DFT results

PBEsol gives the (10-11) surface of HoAu3Al7 (R-3c) a surface energy of 1.42 J/m².